Computed values

| Compound | Symmetry | System | Method | Remark | Result |
|---|---|---|---|---|---|
| C-type yttrium oxide | - | vacancy–hydrogen defect pair (V_O–H_i), charge -1 | r2SCAN | such values missed their lab check, which had only other elements | initial-state Y 3d BE shift vs. pristine bulk (one atom, 1.2 Å from defect center) -0.23 eV; initial-state Y 3d BE shift vs. pristine bulk (one atom, 2.8 Å from defect center) -0.33 eV; initial-state Y 3d BE shift vs. pristine bulk (one atom, 2.9 Å from defect center) -0.27 eV; initial-state Y 3d BE shift vs. pristine bulk (one atom, 3.1 Å from defect center) -0.20 eV; initial-state Y 3d BE shift vs. pristine bulk (one atom, 3.2 Å from defect center) -0.19 eV; Y 3d binding energy shift from the defect-free crystal in the initial-state approximation, for one atom 4.1 Å from the defect centre (lower value of 2 site types at this distance) -0.35 eV |
| gaseous SiH2(OiPr) | - | name: dihydrido(isopropoxo)silicon | r2SCAN-D4//ωB97X-D3(BJ) | not checked against measurements | IP_vert 7.88 eV; adiabatic ionisation energy 6.92 eV; vertical electron affinity (VEA) 0.41 eV; EA (adiabatic) 1.15 eV; vertical detachment energy of the anion 1.84 eV |
| the gas-phase silylation SiCl4 + Si2H6 → SiH3SiCl3 + SiH3Cl | - | - | ωB97M-V//ωB97X-D3(BJ) | - | Eckart κ(T) for the highest transition state at T = 100 °C 1; Eckart κ(T) for the highest transition state at T = 200 °C 1; Eckart κ(T) for the highest transition state at T = 300 °C 1; Eckart κ(T) for the highest transition state at T = 400 °C 1 |
| dissociative electron attachment to gas-phase SiFI yielding F⁻ and SiI | - | - | ωB97M-V//ωB97X-D3(BJ) | not checked against measurements | thermochemical threshold E_th(0 K) 2.88 eV |
| ZrCp2Cl2 adsorbed on hydroxylated α-Al2O3(0001), with 15.3 bridging OH per nm² | - | coverage 0.73 per nm², intact | HSE06-D3//r2SCAN+rVV10 | not checked against measurements | adsorption energy, defined as E(adsorbate/surface) − E(surface) − E(free adsorbate) -1.19 eV |
| a 4-atom Co cluster on monolayer WS2 | - | unreacted with the surface | r2SCAN+rVV10 | this method missed its lab check | energy of the heaped or upright form less the flat-lying form -0.70 eV |
| diamond cubic silicon | Fd-3m | substitutional rhodium impurity (Rh_Si), net spin 0 μB at charge +1 and 1 μB at charge 0 | HISS | from an extrapolated curve; such barriers missed their lab check, and real ones can be far lower | classical electron capture barrier at charge +1 from the configuration coordinate diagram 0.43 eV |
| the aqueous cleavage of the Ga-N bond of Ga(OH)2(H2O)-NHGa(OH)2(H2O) (a cluster model of GaN) by water | - | 3 further explicit waters, in pure water, hydrolysis | r2SCAN-D4/SMD//B3LYP-D4 | this method missed its lab check; includes the metal's uptake of water; the metal may hold too few waters; forms with a further bridge, which can be much lower, were left out | Gibbs free energy of the reactant complex relative to the separated reactants at 25 °C -17.4 kJ/mol; Gibbs free energy of activation for Ga–N bond cleavage at 25 °C relative to the separated reactants 42.3 kJ/mol; product-complex free energy at 25 °C, referenced to the free reactants -35.6 kJ/mol |
| Mo3 Te4 | R-3 | r2SCAN structure | LAK + Boltzmann transport with a constant mean free path | the same calculation in r2SCAN missed its lab check; the mean Hall coefficient's sign depends on the scattering that is assumed | low-field ordinary Hall constant at 295 K for a field applied along the a direction (positive if hole-like) -37.1 ×10⁻¹⁰ m³/C; normal Hall coefficient at 295 K in a weak magnetic field parallel to c (negative for n-type conduction) 71.2 ×10⁻¹⁰ m³/C; ordinary R_H at 295 K (low-field limit, directional average, negative if electron-like) -1.01 ×10⁻¹⁰ m³/C |
| reaction HF* → F* + H* on Si-terminated tetragonal MoSi2(112) precovered with 14.5 F per nm² | - | 1.24 nm² cell | rev-vdW-DF2 | this method missed its lab check on clean surfaces' barriers; the layer has a lower arrangement that the search missed; the surface itself rearranges; the layer rearranges into a higher form than its reference, and a lower one may exist; may include a further rebuilding of the surface | apparent activation energy relative to the gas-phase reactant 0.64 eV; transition-state destabilisation relative to the clean surface, both energies referenced to the gas (positive = less stable) 0.56 eV |
| electron-induced dipolar dissociation of gaseous ZrOBr2 into O⁻ and ZrBr2⁺ | - | - | ωB97M-V//ωB97X-D3(BJ) | not checked against measurements | thermochemical threshold E_th(0 K) 13.24 eV |
| amorphous InGaZnO4 (cooled at 3 K/ps) | - | Ga atom (neighbours O at 1.80, 1.81, 1.85, 2.14 and 2.23 Å; nearest metal Ga at 3.05 Å; 2.61 Å from the defect) at interstitial H (charge +1; as a hydroxyl; nearest metals Ga at 2.3 Å, Ga at 2.6 Å, In at 2.8 Å, In at 3.1 Å and In at 3.1 Å) | LAK ΔSCF on r2SCAN geometries | not checked against measurements; a learned potential made the glass; without the cell's charged background, about 0.2 eV higher per unit of positive charge | ΔBE(Ga 2p) relative to the Ga mean in the defect-free film -0.23 eV |